DFT results

amorphous HfO2 film on amorphous InGaZn4O7, Hf atom (bonded to 6 O at 1.92 to 2.41 Å; 2.5 Å from the defect's centre; 0.6 Å into the amorphous HfO2 from the interface) at an O vacancy with added NH (charge +6; 1.6 Å into the amorphous InGaZn4O7 from the interface) in a stack; r2SCAN ΔSCF on HSE06 geometries (remark: atoms' shifts narrowly missed their lab check; one small model of the interface; includes a wider rearrangement of the stack; an unsure alignment; atoms move off their sites; the passivant doesn't stay bonded at the defect; the frozen core made Hf's shifts 21% too large in test molecules); change in the same atom's Hf 4f binding energy on introducing the defect 0.38 eV
corundum (Al2O3), hafnium-vacancy pair (Hf_{Al}–V_{O}), charge -3, atom: Hf with 5 O at 2.10 to 2.35 Å and 3 Al at 2.51 to 2.56 Å, part of the defect; PBEsol ΔSCF on r2SCAN geometries (remark: such values missed their lab check, which had only other elements; the frozen core may make Hf's shifts 10 to 20% too large); Hf 4f core-level binding energy shift relative to substitutional Hf on the Al site in charge state +1 -5.69 eV
monoclinic HfO2(010) between Pt(111) electrodes, Hf atom (bonded to 6 O at 1.98 to 2.69 Å and 1 F at 2.13 Å; bonded to the added F; 3.0 Å into the monoclinic HfO2(010) from the electrode's outer plane) at interstitial F (1.9 Å into the monoclinic HfO2(010) from the electrode's outer plane) in a stack; r2SCAN ΔSCF (remark: atoms' shifts narrowly missed their lab check; one small model of the interface; the frozen core made Hf's shifts 21% too large in test molecules); change in the same atom's Hf 4f binding energy on introducing the defect 0.12 eV
(100)-oriented orthorhombic Hf0.5Zr0.5O2 on amorphous SiO2, Hf atom (bonded to 2 F at 1.92 to 2.14 Å and 4 O at 1.95 to 2.25 Å; bonded to the added F; 0.9 Å into the orthorhombic Hf0.5Zr0.5O2 from the interface) at an O vacancy with added 2 F (charge 0; at the interface) in a stack; r2SCAN ΔSCF on HSE06 geometries (remark: atoms' shifts narrowly missed their lab check; one small model of the interface; the alloy is an ordered stand-in; the frozen core made Hf's shifts 21% too large in test molecules); Hf 4f core-level binding energy shift, referenced to the mean line inside orthorhombic Hf0.5Zr0.5O2 without the defect -0.15 eV
amorphous HfO2 on amorphous InGaZnO4, Hf atom (bonded to 6 O at 1.99 to 2.23 Å; 5.5 Å from the defect's centre; 1.0 Å into the amorphous HfO2 from the interface) at a Ga vacancy with added 2 H (charge -1; 4.0 Å into the amorphous InGaZnO4 from the interface) in a stack; PBEsol ΔSCF on HSE06 geometries (remark: atoms' shifts narrowly missed their lab check; one small model of the interface; includes a wider rearrangement of the stack; the passivant doesn't stay bonded at the defect; the frozen core made Hf's shifts 21% too large in test molecules); change in the same atom's Hf 4f binding energy on introducing the defect -0.79 eV; Hf 4f core-level shift in the initial-state approximation, with respect to the same atom in the absence of the defect -0.85 eV; final-state contribution to the Hf 4f core-level shift relative to the same atom without the defect 0.06 eV
HfZrO4 (space group Pc), scandium-vacancy pair (Sc_{Hf}–V_{O}), polar orthorhombic phase, Hf and Zr in alternate (001) planes, charge +1, on the O site with 2 Hf at 2.04 to 2.13 Å and 1 Zr at 2.17 Å, atom: Hf with 6 O at 2.00 to 2.23 Å, 2.4 Å from the defect; HSE06 ΔSCF on r2SCAN geometries (remark: such values missed their lab check, which had only other elements; the frozen core may make Hf's shifts 10 to 20% too large); Hf 4f BE shift vs. pristine crystal 0.14 eV
m-HfO2(001) on a-SiO2, Hf atom (bonded to 6 O at 2.02 to 2.64 Å and 1 Si at 2.69 Å; 1.9 Å from the defect's centre; 1.1 Å into the monoclinic HfO2 from the interface) at an O vacancy (charge -1; spin moment 1 μB; 0.6 Å into the amorphous SiO2 from the interface) in a stack; r2SCAN ΔSCF on HSE06 geometries (remark: atoms' shifts narrowly missed their lab check; one small model of the interface; the mean of any spin-split line; the frozen core made Hf's shifts 21% too large in test molecules); change in the same atom's Hf 4f binding energy on introducing the defect -1.95 eV
amorphous HfO2 film on amorphous InGa3Zn2O8, Hf atom (bonded to 8 O at 1.99 to 2.40 Å; 3.2 Å from the defect's centre; 2.9 Å into the amorphous HfO2 from the interface) at an O vacancy with added N (charge +4; spin moment 1 μB; 0.3 Å into the amorphous HfO2 from the interface) in a stack; PBEsol ΔSCF on HSE06 geometries (remark: atoms' shifts narrowly missed their lab check; one small model of the interface; the mean of any spin-split line; includes a wider rearrangement of the stack; atoms move off their sites; the frozen core made Hf's shifts 21% too large in test molecules); change in the same atom's Hf 4f binding energy on introducing the defect 0.29 eV
(100)-oriented orthorhombic Hf0.5Zr0.5O2 on amorphous Al2O3, Hf atom (bonded to 6 O at 2.07 to 2.32 Å; 2.1 Å from the defect's centre; 1.1 Å into the orthorhombic Hf0.5Zr0.5O2 from the interface) at an O vacancy (charge 0; at the interface) in a stack; HSE06 ΔSCF (remark: atoms' shifts narrowly missed their lab check; one small model of the interface; the alloy is an ordered stand-in; the frozen core made Hf's shifts 21% too large in test molecules); Hf 4f core-level binding energy shift, referenced to the mean line inside orthorhombic Hf0.5Zr0.5O2 without the defect -0.78 eV
HfSiO4/Si(001) stack, Hf atom (bonded to 4 O at 1.92 to 2.27 Å and 1 Si at 2.81 Å; 2.0 Å from the defect's centre; 1.6 Å into the amorphous HfSiO4 from the interface) at an O vacancy (charge 0; 2.8 Å into the amorphous HfSiO4 from the interface) in a stack; r2SCAN ΔSCF on HSE06 geometries (remark: atoms' shifts narrowly missed their lab check; one small model of the interface; includes a wider rearrangement of the stack; atoms move off their sites; the frozen core made Hf's shifts 21% too large in test molecules); Hf 4f chemical shift from the average binding energy in the bulk-like region of the amorphous HfSiO4 in the absence of the defect -1.03 eV
a-HfO2 on monolayer WSe2, Hf atom (bonded to 6 O at 2.01 to 2.18 Å; 2.2 Å from the defect's centre; 6.0 Å into the amorphous HfO2 from the interface) at an O vacancy (charge +2; 6.4 Å into the amorphous HfO2 from the interface) in a stack; PBEsol ΔSCF on HSE06+D3(BJ) geometries (remark: atoms' shifts narrowly missed their lab check; one small model of the interface; includes a wider rearrangement of the stack; an unsure alignment; atoms move off their sites; the defect has rebonded away from its first site; the frozen core made Hf's shifts 21% too large in test molecules); change in the same atom's Hf 4f binding energy on introducing the defect 0.37 eV; Hf 4f core-level shift in the initial-state approximation, with respect to the same atom in the absence of the defect 0.41 eV; final-state contribution to the Hf 4f core-level shift relative to the same atom without the defect -0.04 eV
AlN, carbon-hafnium pair (C_{N}–Hf_{Al}), charge 0, atom: Hf with 1 C at 2.03 Å and 4 N at 2.05 to 2.93 Å, part of the defect; HSE06 ΔSCF on r2SCAN geometries (remark: such values missed their lab check, which had only other elements; the frozen core may make Hf's shifts 10 to 20% too large); Hf 4f core-level binding energy shift relative to substitutional Hf on the Al site in charge state +1 -1.37 eV
β-Ga2O3, hafnium-oxygen pair (Hf_{Ga}–O_{i}), charge -1, on the Ga site with 6 O at 1.94 to 2.07 Å, atom: Hf with 7 O at 2.04 to 2.31 Å, part of the defect; PBEsol ΔSCF on r2SCAN geometries (remark: such values missed their lab check, which had only other elements; the frozen core may make Hf's shifts 10 to 20% too large); Hf 4f core-level binding energy shift relative to substitutional Hf on the Ga site in charge state +1 -1.49 eV
monoclinic HfO2 (space group P21/c), sulfur-zirconium pair (S_{O}–Zr_{Hf}), charge 0, on the O site with 3 Hf at 2.04 to 2.14 Å, atom: Hf with 6 O at 2.04 to 2.33 Å and 1 S at 2.37 Å, 2.4 Å from the defect; r2SCAN ΔSCF (remark: such values missed their lab check, which had only other elements; the frozen core may make Hf's shifts 10 to 20% too large); Hf 4f BE shift vs. pristine crystal -0.27 eV; initial-state contribution to the Hf 4f core-level shift relative to the perfect crystal -0.11 eV; final-state relaxation contribution to the Hf 4f BE shift from the perfect-lattice value -0.16 eV
amorphous HfO2 on amorphous Al2O3, Hf atom (bonded to 1 H at 1.98 Å and 5 O at 2.00 to 2.16 Å; bonded to the added H; 0.9 Å into the amorphous HfO2 from the interface) at interstitial H (charge -1; 2.3 Å into the amorphous HfO2 from the interface) in a stack; r2SCAN ΔSCF on HSE06 geometries (remark: atoms' shifts narrowly missed their lab check; one small model of the interface; the frozen core made Hf's shifts 21% too large in test molecules); Hf 4f chemical shift from the average binding energy in the bulk-like region of the amorphous HfO2 in the absence of the defect -0.55 eV
HfO2 (amorphous) contacted on both sides by TiN(001), Hf atom (bonded to 6 O at 1.95 to 2.50 Å and 1 N at 2.31 Å; bonded to the added O; 2.4 Å into the amorphous HfO2 from the electrode's outer plane) at interstitial O (1.9 Å into the amorphous HfO2 from the electrode's outer plane) in a stack; LAK ΔSCF on r2SCAN geometries (remark: atoms' shifts narrowly missed their lab check; one small model of the interface; the stack has a lower, rebuilt form; includes a wider rearrangement of the stack; atoms move off their sites; without the defect, a final state screened by an electron from the metal, up to 1 eV under the poorly screened one; a final state screened by an electron from the metal, up to 1 eV under the poorly screened one; the frozen core made Hf's shifts 21% too large in test molecules); change in the same atom's Hf 4f binding energy on introducing the defect 0.86 eV
cubic Y2O3 (space group Ia-3), aluminum-hafnium pair (Al_{Y}–Hf_{Y}), charge -1, on the Y site with 6 O at 2.25 to 2.33 Å and the Y site with 6 O at 2.28 Å, atom: Hf with 6 O at 1.97 to 2.21 Å, part of the defect; r2SCAN ΔSCF (remark: such values missed their lab check, which had only other elements; the frozen core may make Hf's shifts 10 to 20% too large); Hf 4f core-level binding energy shift relative to substitutional Hf on the Y site in charge state +1 -1.08 eV; initial-state Hf 4f binding-energy shift with respect to the Hf_Y defect with charge +1 -1.01 eV; final-state contribution to the Hf 4f core-level shift relative to Hf on the Y site in charge state +1 -0.07 eV
orthorhombic Hf0.5Zr0.5O2 between W(001) electrodes, Hf atom (bonded to 3 O at 2.03 to 2.10 Å, 2 W at 3.12 to 3.29 Å and 1 Hf at 3.39 Å; 2.3 Å from the defect's centre; 2.1 Å into the orthorhombic Hf0.5Zr0.5O2 from the electrode's outer plane that the polarization points towards) at an O vacancy (4.1 Å into the orthorhombic Hf0.5Zr0.5O2 from the electrode's outer plane that the polarization points towards) in a stack; PBEsol ΔSCF on r2SCAN geometries (remark: atoms' shifts narrowly missed their lab check; one small model of the interface; the frozen core made Hf's shifts 21% too large in test molecules); change in the same atom's Hf 4f binding energy on introducing the defect -0.34 eV; Hf 4f core-level shift in the initial-state approximation, with respect to the same atom in the absence of the defect -0.21 eV; final-state contribution to the Hf 4f core-level shift relative to the same atom without the defect -0.13 eV